Computed values

IrPb2 [Fm-3m] by HSE06 hybrid DFT → formation enthalpy 0.05 eV atom⁻¹